Computed values

Na$_2$PbNiO$_4$ [P2/m] | r²SCAN+U | mean free path at which the normalized cumulative κ$_{ph}$ reaches 0.5 at room temperature in r²SCAN+U BTE calculations: 20.6 nm | four-phonon contribution to the total scattering rate of heat-carrying phonons at room temperature (BTE, r2SCAN+U): 6.0 %
AgCuO$_2$ [P2/m] | r²SCAN+U | mean free path at which the normalized cumulative κ$_{ph}$ reaches 0.5 at room temperature in r²SCAN+U BTE calculations: 23.5 nm | four-phonon contribution to the total scattering rate of heat-carrying phonons at room temperature (BTE, r2SCAN+U): 9.3 %